- amorphous In-Ga mixed oxide with a molar In-to-Ga ratio of 1:5, Ga atom (bonded to 4 O; 3.06 Å from the defect) at interstitial H (charge +1; as a hydroxyl; nearest metals Ga at 2.4 Å, Ga at 2.5 Å, Ga at 2.9 Å, In at 3.0 Å and Ga at 3.1 Å): DFT (r2SCAN) (remark: such values missed their lab check; a learned potential made the glass; includes a lasting rearrangement of the glass) nuclear quadrupole coupling constant C_Q of ⁷¹Ga -20.0 MHz, asymmetry parameter η of the electric field gradient tensor 0.45
- rutile GeO$_{2}$, arsenic-on-germanium substitution (As$_{\mathrm{Ge}}$), charge 0, spin 1/2, about D2h symmetry, nucleus: Ge with 6 O at 1.88 to 1.91 Å, 3.45 Å from the atom with the most spin, mean of 4 alike: PBEsol on HSE06 geometries (remark: this charge is never the stable one) ⁷³Ge NQCC (eQV_zz/h) 15.8 MHz, integrated spin magnetization in the atom's Voronoi volume 0.007 electrons
- As≡Si3 in place of •Si≡Si3 near the (001) Si/HfO$_{2}$ interface, 0.6 Å below the upper HfO$_{2}$/Si(001) interface (interface 1), in the Si: DFT (r2SCAN) (remark: one site in one model; shallow levels aren't counted) most stable charge state over the full Si bandgap 0.00 e
- W$_{2}$N in I4$_{1}$/amd, tetragonal, palladium in an interstitial position (Pd$_{\mathrm{i}}$): DFT (r2SCAN) (remark: not checked against measurements; the host's order may not be its lowest; the ideal crystal is unstable in this method; a lower, disordered structure isn't counted) solution energy of Pd relative to bulk Pd 5.63 eV